Calculated properties

* Ag2TiWO6 [No. 146]: RPA@r2SCAN enthalpy of formation -1.88 eV per atom
* Ba3Fe2PbO9 [No. 164]: LDA (remark: not the ground state; doubtful: it includes the strain energy of another functional's geometry) enthalpy of formation -2.16 eV per atom
* InAl3N2As2 [R3m]: GAM enthalpy of formation 0.25 eV per atom
* ZnSnO3 [No. 127]: PBEsol enthalpy of formation -1.28 eV per atom
* HfZr3Ti3Al [No. 156]: r2SCAN enthalpy of formation -0.06 eV per atom
* ZrMn2Pd9 [No. 123]: AM05 (remark: doubtful: it includes the strain energy of another functional's geometry) enthalpy of formation -0.41 eV per atom
* CaAuLi3 [I4mm]: MACE-MPA-0 (machine-learned potential) enthalpy of formation -0.33 eV per atom
* TaZrCo4Mo2 [No. 115]: r2SCAN enthalpy of formation 0.29 eV per atom